Calculated properties

α-cristobalite SiO₂(101) surface with 4.9 single silanol groups per nm², band of the antisymmetric C-H stretch of CH3 bonded to C (2 modes per cell) at the reacting site before the step O-Ru(EtCp)* + N2H4 → O-Ru(NHNH2)* + EtCpH (earlier: Ru(EtCp)(dmpd) binds at O-H and loses dmpd as Hdmpd; dmpd = 2,4-dimethylpentadienyl), 1.6 nm² cell
functional: r²SCAN+rVV10
average length of the stretching bonds: 1.092 Å
Cartesian interatomic force constant along the bond: 30.0 eV/Å²

Si(100)-(2×1), with one H on each dimer atom, band of the Ru-C stretch of CH bonded to two C and Ru (mixed with the skeletal bend at CH bonded to two C and Ru; one mode per cell) at the reacting site after the step Si-H* + Ru(EtCp)(dmpd) → Si-Ru(EtCp)* + Hdmpd (dmpd = 2,4-dimethylpentadienyl), 1.2 nm² cell
functional: DFT (PBEsol)
remark: the product may have lower forms
average length of the stretching bonds: 2.135 Å

β-Si₃N₄(0001) (NH₂: 6.0 nm⁻², NH: 6.0 nm⁻²), band of the Hf-N stretch of NH2 bonded to Hf (the lower in wavenumber of 2 such; one mode per cell) at the reacting site after the step N-HfCl2(NH2)* + NH3 → N-HfCl(NH2)2* + HCl (earlier: HfCl4 binds at N-H and loses Cl as HCl, then NH3 replaces the grafted group's Cl with NH2, releasing HCl), 1.5 nm² cell
functional: DFT (PBEsol)
remark: the product may have lower forms
average length of the stretching bonds: 2.145 Å

a-InGaZnO₄ with 6.9 surface OH sites per nm², band of the O-C stretch of CH2 bonded to C and O (mixed with the C-C stretch of CH3 bonded to C; 2 modes per cell) at the reacting site after the step O-H* + Si(OEt)4 → O-Si(OEt)3* + EtOH, 1.2 nm² cell
functional: rev-vdW-DF2
remark: one small patch, and a learned potential made the glass; the product may have lower forms
average length of the stretching bonds: 1.449 Å